RbCa4AsO3 (No. 187), uniaxial ε_[0001] = +1.6%, ε⊥ = 0 by HSE06@PBE -> calculated Eg 1.98 eV